diamond cubic elemental silicon [Fd-3m], Au–Bi defect pair (AuSi–BiSi), charge -1, spin 1/2, about C1 symmetry, nucleus: Bi with 3 Si at 2.62 Å and 1 Au at 2.78 Å, part of the defect, 3.81 Å from the atom with the most spin by HSE06 (remark: the isotropic part lacks core polarization) => ²⁰⁹Bi Axx (principal hyperfine value of smallest magnitude) -160 MHz, ²⁰⁹Bi Ayy (principal hyperfine value intermediate in magnitude) -161 MHz, ²⁰⁹Bi hyperfine coupling, principal component largest in absolute value -165 MHz